First-principles data

Q: What does DFT (LDA) give for ordered LiNb0.5Ta0.5O3 (R3, No. 146)?
A: The volume per atom is 10.6 A^3/atom.